First-principles data

Within PET-OMAD-S (machine-learned potential), SiPdGe (space group P4/nmm, #129) is found to have a formation energy per atom of -0.19 eV atom⁻¹.

Within DFT (r2SCAN), LuScTa2Se8 (space group Cm) (remark: doubtful: it includes the strain energy of another functional's geometry) is found to have a formation energy per atom of -1.10 eV atom⁻¹.

HoRe2Fe10 (space group Immm, #71) was studied in DFT-PBE, where its formation energy per atom equals -0.04 eV atom⁻¹.

Within DFT-PBEsol, ordered W0.75Mo0.25S2 (space group P-6m2, #187) (remark: doubtful: it includes the strain energy of another functional's geometry) is found to have a formation energy per atom of -0.96 eV atom⁻¹.